At the r²SCAN+DMFT at 600 K with a fixed double counting, paramagnetic level, NiPd5Te (P4/mmm) (double counting: fixed, bands: r2scan, kelvin: 600) shows a paramagnet's gap by DMFT of 0.0 eV, a paramagnet's largest lasting local moment along one axis by DMFT of 0.81 μB and a largest instantaneous local moment along one axis by DMFT of 1.04 μB. According to r²SCAN+U+rVV10, Ta2MoO7 (P21/c) has a volume of 11.7 Å³/atom.